We ran DFT-PBEsol on Al substituting for Si at the (110) twin boundary in MnP-type NiSi (1.47 solute atoms per nm²) (remark: not checked against measurements) and found that its E_seg (best site, relative to the matching site in bulk NiSi, negative if bound) is -0.29 eV.